{"compound": "Pb₃Cd₂S₃Te₂", "space_group": "R3m", "method": "r²SCAN", "formation energy from the elements [eV/atom]": -0.57}
{"compound": "Cs₂AuAs", "space_group": "Cmcm", "method": "PET-OMAD-S+D3(BJ) (machine-learned potential)", "remark": "doubtful: it relaxed to a cell whose proportions differ from the given one's by over 8%", "atomic volume [Å3/atom]": 31.9}